| crystal | case | method | remark | result |
|---|---|---|---|---|
| gaseous Pd(MeCp)2 | - | PBE0-D3(BJ) | a ground state's spin is unsure | shortest Pd-C distance, centre to ligand 2.358 Å; upper end of the range of central Pd to ligand C distances 2.370 Å; IAO partial charge of the central Pd atom 0.82 e; Bader charge of the central Pd atom 0.50 e |
| gaseous PdCp(OH) | name: (cyclopentadienyl)(hydroxo)palladium | ωB97X-D3(BJ) | a ground state's spin is unsure | minimum Pd–C distance between central atom and ligand 2.275 Å; maximum centre-to-ligand Pd–C distance 2.367 Å; interatomic distance d(Pd-O) 1.929 Å; ∠(Cp_cent–Pd–O) 157 degrees |
| gaseous Pd(allyl)2 | - | PBE0-D3(BJ) | - | shortest Pd-C distance, centre to ligand 2.126 Å; upper end of the range of central Pd to ligand C distances 2.170 Å; IAO partial charge of the central Pd atom 0.62 e; Bader charge of the central Pd atom 0.33 e |
| gaseous Pd(allyl)⁺ | singlet, cation of: (allyl)palladium | ωB97X-D3(BJ) | - | minimum Pd–C distance between central atom and ligand 2.111 Å; maximum centre-to-ligand Pd–C distance 2.136 Å |